Simulation summary

1. iridium silicide (IrSi) (space group Pnma, #62), W diffusing interstitially, b is the shortest and c the longest lattice vector: RPBE on r2SCAN geometries (remark: not checked against measurements) migration energy along [010] 1.45 eV, migration barrier within the (100) plane 1.46 eV, barrier to long-range 3D migration 1.51 eV, dissolution energy of W at the rate-limiting saddle point (reference: bulk tungsten) 4.65 eV
2. HfZrO4 (space group Pc), Cr on Hf's site, polar orthorhombic phase, Hf and Zr in alternate (001) planes, charge 0, spin 1, about C1 symmetry, nucleus: O with 1 Cr at 1.87 Å and 2 Zr at 2.08 to 2.21 Å, 1.87 Å from the atom with the most spin: r2SCAN on HSE06 geometries CQ(¹⁷O) -4.03 MHz, spin-up minus spin-down electron count in the atom's Voronoi cell -0.005 electrons
3. adsorbate-free β-Si3N4(0001), adsorbed MgCp2 (with a ligand detached from its metal), adsorbate coverage of 0.67 per nm²: r2SCAN on r2SCAN+rVV10 geometries (remark: the surface is metastable, as it has a lower form; partly dissociated, with a bond stretched by over 18%; at best metastable, as a reacted form is lower) adsorbate-induced vacuum level shift relative to the adsorbate-free surface -0.93 eV
4. a free-standing (101) film of 6 cation layers cut from anatase (I41/amd) TiO2, 2×1 cell, bare, doped with 2 La for Ti and 1 O vacancy per 39 Å² cell, dopants in the outermost cation layer: PBEsol on r2SCAN+rVV10 geometries (remark: not checked against measurements) solution energy (taking up hexagonal La2O3 and giving off rutile TiO2) 0.414 eV per La, ΔE_vac(doped) − ΔE_vac(undoped) with ΔE_vac taken as dopant-side face minus far face -1.03 eV
5. gas-phase protolysis Si(CH3)3(N(CH3)2) + CH3C(O)OH → Si(CH3)3(OC(CH3)(O)) + HN(CH3)2: PW6B95-D3(BJ)//ωB97X-D3(BJ) (remark: the same calculation in ωB97M-V missed its lab check on activation energies) Δ‡H at 298 K (singlet PES, referenced to separated reactants) 10.4 kJ/mol
6. SiO2 (space group P4_12_12, #92), α-cristobalite, shear on (011) along [100], other stresses relaxed: r²SCAN energy increase ΔE relative to the unsheared crystal at 1.4% shear strain 0.3 meV atom⁻¹, energy increase ΔE relative to the unsheared crystal at 3.5% shear strain 1.9 meV atom⁻¹, energy increase ΔE relative to the unsheared crystal at 7% shear strain 7.7 meV atom⁻¹, energy increase ΔE relative to the unsheared crystal at 10.5% shear strain 17.3 meV atom⁻¹, energy increase ΔE relative to the unsheared crystal at 14% shear strain 30.5 meV atom⁻¹, energy increase ΔE relative to the unsheared crystal at 17.5% shear strain 47.5 meV atom⁻¹
7. the gas-phase dissociative electron attachment e⁻ + Hf(OMe)3(OSiMe3) → Hf(OMe)3 + OSiMe3⁻: ωB97M-V//ωB97X-D3(BJ) (remark: not checked against measurements) thermochemical threshold at 0 K 3.10 eV
8. interstitial H in amorphous In-Si oxide (In:Si = 5:1): r²SCAN (remark: a learned potential made the glass; not checked against measurements; the RPA puts such levels lower in energy) standard deviation of ε(+1/-1) across sites (hydride only for q = -1) 0.14 eV
9. dissociation step *CHCCHCO → *CHCCH + *CO on the (100) facet of Rh: r2SCAN+rVV10//rev-vdW-DF2 (remark: the same calculation in rev-vdW-DF2 missed its lab check) barrier height from the adsorbed reactant to the transition state 0.65 eV, transition-state level on the energy profile, with the gas-phase reactant as zero -4.37 eV
10. 3C-SiC (space group F-43m, #216), substitutional Cu on the C site, defect charge +2, spin moment 1 μB, 1×10²⁰ defects per cm³, phonon-electron scattering not included: HSE06 (partly with r2SCAN force constants) + T-matrix and Boltzmann transport (remark: the same calculation in r2SCAN missed its lab check on dopants that give free carriers; the defect's scattering is probably a little low; leaves out scattering by the defect's spin or reorientation; rough, as its electronic state depends on the k-points) mean defect scattering rate of 2 THz phonons 8.7 ns⁻¹, mean defect scattering rate of 3 THz phonons 51 ns⁻¹, mean defect scattering rate of 4 THz phonons 130 ns⁻¹, mean defect scattering rate of 6 THz phonons 190 ns⁻¹, mean defect scattering rate of 8 THz phonons 170 ns⁻¹, mean defect scattering rate of 12 THz phonons 150 ns⁻¹
11. molybdenite (MoS2) (space group P6_3/mmc, #194), defect pair of substitutional N on the S site and substitutional N on the S site, 2H structure, lattice constants fixed to experiment, defect charge 0, point group D3h: GGA-PBEsol (remark: the structure may be metastable in r2SCAN) nitrogen–nitrogen bond distance in the defect centre 1.501 angstrom
12. niobium nitride (Nb2N) (space group P-31m, #162), Li diffusing interstitially: r²SCAN (remark: not checked against measurements) migration barrier within the (001) plane 1.36 eV, barrier to long-range 3D migration 1.45 eV, dissolution energy of Li at the rate-limiting saddle point (reference: bulk lithium) 5.07 eV
13. atomic I adsorbed on Ru(0001) precovered with 1.3 dmpd per nm², 1.59 nm² cell, dmpd: 2,4-dimethylpentadienyl: r2SCAN+rVV10//rev-vdW-DF2 (remark: the same calculation in rev-vdW-DF2 missed its lab check on clean surfaces) binding energy to the surface (negative if bound) -3.81 eV
14. the reaction AlH3(N(CH3)3)* → AlH3* + N(CH3)3* on Al/Co-terminated CoAl(110) precovered with 14.3 Al per nm², 0.91 nm² cell: harmonic transition-state theory on RPBE//rev-vdW-DF2 (remark: may be too fast, as any rise to the separated fragments isn't counted) lg(k_fwd/s⁻¹) at 200 °C 8.2, lg(k_fwd/s⁻¹) at 300 °C 9.3, lg(k_fwd/s⁻¹) at 400 °C 10.0, log10 of the reaction probability per gas-surface collision at 300 °C -0.5
15. Al(N(CH3)2)(acac) adsorbed on Al/Cu-terminated η2-CuAl(001) (axes b < c < a), acac: acetylacetonate: RPBE//rev-vdW-DF2 (remark: the same calculation in rev-vdW-DF2 missed its lab check) ΔEf (vs. Al(s), CH4(g), H2O(g), NH3(g), H2(g)) 6.26 eV
16. transition state for conversion of Pt(CH3)Cl(CO)2 and HCl into PtCl2(CO)2 and CH4 by homogeneous vapor-phase protonolysis, S = 0 pathway: ωB97X-D3(BJ) length of the forming H–C bond 1.29 angstrom, Mayer's bond order for the nascent hydrogen-carbon bond 0.48
17. unbroken Si-N bond near the Si3N4-on-Si(001) interface, 1.8 Å into the amorphous Si3N4 from interface 1, total charge 0, reaction: among the atoms of Si-N + H2O, a step that breaks Si-N and O-H and forms Si-O and N-H: RPBE (remark: one path at one site in one model; not checked against measurements) energy change from the isolated neutral site and gaseous H2O to the initial state 0.96 eV, final-state energy on the reaction path, measured from the unreacted neutral site and isolated H2O 0.83 eV
18. (001)-oriented ferroelectric PbZr0.5Ti0.5O3 film (P4mm) sandwiched between short-circuited rhodium-terminated RhAl(001) electrodes, 16 cation planes thick, ending in (Zr,Ti)O2 below and PbO above, ordered alloy, CsCl-type RhAl strained to fit the film, abrupt single-domain model, polarized away from the top interface, planes counted from the interface that the polarization points away from: r2SCAN+rVV10 (remark: not checked against measurements; the electrode is strained by up to 5.2%) cation ⟨q_Bader⟩ in cation layer 7 1.40 e, cation ⟨q_Bader⟩ in cation layer 8 2.47 e, cation ⟨q_Bader⟩ in cation layer 9 1.40 e, cation ⟨q_Bader⟩ in cation layer 10 2.47 e, cation ⟨q_Bader⟩ in cation layer 11 1.40 e, cation ⟨q_Bader⟩ in cation layer 12 2.47 e
19. Si2N2O, recoil event initiated on the silicon sublattice, sinoite-type, a > b > c, 3 N + 1 O coordinated site, 200 atoms, T = 0 K, PKA direction [0.15 0.22 -1], 48° off the closest bond, passing 0.8 Å from the N atom 3.1 Å ahead: r2SCAN molecular dynamics peak kinetic energy of any non-PKA atom (35.7 eV recoil) 5.3 eV, peak kinetic energy of any non-PKA atom (42.8 eV recoil) 7.6 eV, peak kinetic energy of any non-PKA atom (51.4 eV recoil) 10.6 eV, peak kinetic energy of any non-PKA atom (56.3 eV recoil) 12.5 eV, peak kinetic energy of any non-PKA atom (61.6 eV recoil) 14.6 eV
20. hydroxylated m-HfO2(001) with 7.6 bridging OH/nm², band of the Hf-Cl stretch of Cl bonded to Hf (the lower in wavenumber of 2 such; one mode per cell) at the reacting site before the step O-H* + O-HfCl3* → (O)2HfCl2* + HCl (earlier: HfCl4 binds at O-H and loses Cl as HCl; one surface proton had also moved), computational cell 1.1 nm² in area: rev-vdW-DF2 (remark: not checked against measurements; less sure, as it couples to atoms that were held) out-of-plane IR intensity per cell 11 km/mol
21. SiHMe3 adsorbed on GaN(0001), with OH on three in four of the top Ga atoms and H2O on the rest, molecular adsorption, coverage 0.95 nm⁻²: r2SCAN+rVV10 (remark: the slab has an unscreened polarization field; the surface is metastable, as it has a lower form) nearest nonbonded approach of adsorbate H to surface O 2.41 angstrom
22. InGaZnO4 in a low-density amorphous state at 5.24 g/cm³, metal with a share of the trapped electrons at an O vacancy holding one H (charge -1; with two electrons trapped on metals): r²SCAN (remark: such values missed their lab check, which had only other elements; a learned potential made the glass; some sites may ionize in a larger cell; some sites include a lasting rearrangement of the glass; most sites are probably less stable than at charge +1) mean magnitude of the ¹¹⁵In quadrupolar coupling constant C_Q over 28 sites where that atom is In 294 MHz, minimum magnitude of the ¹¹⁵In quadrupolar coupling constant C_Q over 28 In sites 132 MHz, ¹¹⁵In nuclear quadrupole coupling constant C_Q (absolute value, maximum over 28 indium sites) 542 MHz, spread (1 s.d.) in the absolute value of the nuclear quadrupole coupling constant C_Q of ¹¹⁵In among 28 sites where the atom is indium 95 MHz, absolute value of C_Q(¹¹⁵In), averaged over the 12 sites with 4-fold oxygen coordination 312 MHz
23. OH/H-terminated Si0.5Ge0.5(100) (OH on Si and H on Ge of each dimer, alternating sides along the row), O atom (in CO; bonded to C) of reacted CO (inserted into a surface Ge-Si bond), adsorbate coverage of 0.82 per nm²: r2SCAN+rVV10 (remark: one random arrangement of the alloy; other products may be lower) d_O-C 1.22 angstrom, height relative to the topmost heavy atom of the surface before adsorption 0.7 angstrom
24. the gas-phase abstraction Al(N(CH3)2)3 + NH2 → Al(CH3NCH2)(N(CH3)2)2 + NH3: PW6B95-D3(BJ)//ωB97X-D3(BJ) (remark: the same calculation in ωB97M-V missed its lab check on activation energies; the saddle lies below the separated products) enthalpic barrier at 298 K from infinitely separated reactants along the doublet reaction path -112.2 kJ/mol